According to r2SCAN+rVV10, In4NiMg [#123] has a formation energy of -0.08 eV per atom.
At the r²SCAN level, Pb3SiO8 [#71] shows a formation energy of -1.31 eV per atom.
According to HSE06+D3, SnPbTeSe [#160] has a formation energy of -0.44 eV per atom.
According to r²SCAN, Ir3Fe13 [#123] has a formation energy of -0.13 eV per atom.
According to r²SCAN, Al5RhTi [#123] has a formation energy of -0.61 eV per atom.
According to r2SCANh, xenotime-type DyAsO4 has a formation energy of -2.66 eV per atom.
At the HSE level, MgMo2O4 [Fd-3m] shows a formation energy of -1.98 eV per atom.
According to r2SCAN+rVV10, GdPt3Si [P4mm] has a formation energy of -1.13 eV per atom.
At the r2SCAN+rVV10 level, In2Pt2Sc [#59] shows a formation energy of -0.87 eV per atom.
According to r²SCAN, Mo3Si [#133] has a formation energy of -0.21 eV per atom. In experiments on Mo3Si (cubic, Pm-3n), the formation enthalpy is -116.4 kJ/mol.
According to HSE, ScGdO3 [#62] has a formation energy of -3.64 eV per atom.
At the r²SCAN level, Ga2BaGeS6 [#1] shows a formation energy of -1.11 eV per atom.
According to r²SCAN, Zn2Sr2As3 [#12] has a formation energy of -0.95 eV per atom.
At the HSE level, LuAgRb2F6 [#14] shows a formation energy of -3.07 eV per atom.
At the r²SCAN level, Fe2MoB4 [#71] shows a formation energy of -0.32 eV per atom.
According to r²SCAN, Hf4RhHg [P4/mmm] has a formation energy of -0.42 eV per atom.
According to r²SCAN, Al5Pd2Sr [#71] has a formation energy of -0.66 eV per atom.
According to HSE, orthorhombic perovskite ZrSrO3 [#62] has a formation energy of -3.42 eV per atom. When it is measured, the formation enthalpy is -1767.3 kJ/mol, or -3.6634 eV/atom (298 K).
At the r2SCAN+U level, Fe2O(PO4) [Pnma] shows a formation energy of -2.08 eV per atom.
At the r²SCAN level, WCaSr2O6 [#59] shows a formation energy of -2.99 eV per atom.
According to HSE06+D3, GaCdPS [#160] has a formation energy of -0.59 eV per atom.
According to r²SCAN, YTiB4 [P6/mmm] has a formation energy of -0.84 eV per atom.
According to r²SCAN, MnCo8 [I4/mmm] has a formation energy of -0.01 eV per atom.
According to r2SCAN+rVV10, Hg3MgSe4 [#121] has a formation energy of -0.52 eV per atom.
At the GGA-PBEsol level, CrNbSi [#189] shows a formation energy of -0.55 eV per atom.
According to r2SCAN+rVV10, Bi3Mg4Rb [#123] has a formation energy of -0.47 eV per atom.
At the r2SCAN+rVV10 level, Sb3Se2 [#12] shows a formation energy of -0.13 eV per atom.
According to r2SCAN+U, AgCu2O10S2 [#2] has a formation energy of -1.06 eV per atom.
At the r2SCAN+rVV10 level, Bi8Pt3Rh [#10] shows a formation energy of -0.26 eV per atom.
At the r2SCAN+rVV10 level, La2PbS4 [#122] shows a formation energy of -2.00 eV per atom.
At the r2SCAN+rVV10 level, In4Mg4Nd3 [#71] shows a formation energy of -0.50 eV per atom.
At the r2SCAN+U level, CoMgO2 [#11] shows a formation energy of -2.14 eV per atom.